[r2SCAN+rVV10] HgCd2Se3 (Cc): modulus of rigidity (G) = 14 GPa, tensile modulus = 38 GPa